Calculated properties

- RbGeBr3 (Pna21): HSE06 calculated band gap 2.83 eV [measured: RbGeBr3 (perovskite): band gap = 2.74 eV]
- B3Ba2F5O4 (P21, #4): r²SCAN calculated band gap 7.60 eV
- thallium iron trichloride (Cmmm, #65): r2SCAN+U+rVV10 fit to orders, mean field mean-field T_N from exchange constants fitted to magnetic orderings 251 K
- platinum manganese (P4/mmm, #123): r²SCAN modulus of rigidity 95 GPa, Young's modulus 243 GPa
- KAsTe2 (R-3m): r2SCAN+rVV10 heat of formation -0.47 eV/atom
- Ba2MnS3 (C2221, #20): r²SCAN heat of formation -2.00 eV/atom
- Br2Cl4Mo (C2/m, #12): HSEsol net spin moment 0.00 μ_B/atom
- NaOH·H2O (P21): HSE06+D3 net spin moment 0.00 μ_B/atom